Computed values

| Crystal | Case | Method | Remark | Relative energy with respect to the wurtzite film [meV per formula unit] |
|---|---|---|---|---|
| layered hexagonal (held flat) AlN with Ca on 16.7% of the cation sites and Zr on 16.7% of the cation sites | clamped to the wurtzite phase's (0001) plane at +2% biaxial strain, one quasi-random Al32Ca8Zr8N48 cell | r2SCAN+rVV10 | not checked against measurements | 198.0 |
| layered hexagonal AlN co-doped with 8.33 cat% Ca and 8.33 cat% Ti, held flat | epitaxially strained to the (0001) plane of the wurtzite phase at -2% biaxial strain, single Al40Ca4Ti4N48 SQS | r2SCAN+rVV10 | not checked against measurements | 525.7 |
| planar-constrained hexagonal h-AlN with 33.3% of the cations replaced by Y | epitaxially strained to the (0001) plane of the wurtzite phase at -2% biaxial strain, single Al32Y16N48 SQS | LDA | not checked against measurements | 424.1 |
| layered hexagonal AlN co-doped with 8.33 cat% Ca and 8.33 cat% Zr, held flat | epitaxially strained to the (0001) plane of the wurtzite phase at 0% biaxial strain, single Al40Ca4Zr4N48 SQS | HSE06 on r2SCAN+rVV10 geometries | not checked against measurements | 357.5 |
| planar-constrained hexagonal h-GaN with 33.3% of the cations replaced by Gd | epitaxially strained to the (0001) plane of the wurtzite phase at -1% biaxial strain, single Ga32Gd16N48 SQS | r2SCAN+rVV10 | not checked against measurements | 388.8 |
| layered hexagonal (held flat) GaN with In on 8.33% of the cation sites | clamped to the wurtzite phase's (0001) plane at 0% biaxial strain, one quasi-random Ga44In4N48 cell | r2SCAN | not checked against measurements | 558.1 |
| layered hexagonal AlN co-doped with 8.33 cat% Mg and 8.33 cat% Hf, held flat | epitaxially strained to the (0001) plane of the wurtzite phase at -1% biaxial strain, single Al40Mg4Hf4N48 SQS | r2SCAN | not checked against measurements | 401.1 |
| planar-constrained hexagonal h-ZnO with 25% of the cations replaced by Be | epitaxially strained to the (0001) plane of the wurtzite phase at +3% biaxial strain, single Zn36Be12O48 SQS | PBEsol | not checked against measurements | 157.8 |
| planar-constrained hexagonal h-GaN with 16.7% of the cations replaced by In | epitaxially strained to the (0001) plane of the wurtzite phase at 0% biaxial strain, single Ga40In8N48 SQS | r2SCAN | not checked against measurements | 542.1 |